When the gas-phase reaction WF6 + Si(OH)(OSiH3)3 → W(OH)F5 + SiF(OSiH3)3 (second reactant: a molecular model of a lone silanol; surface modeled: silica) is calculated with PBE0-D3(BJ)//ωB97X-D3(BJ) (remark: not checked against measurements), the H(products) − H(reactants) at 298 K is -23.0 kJ/mol.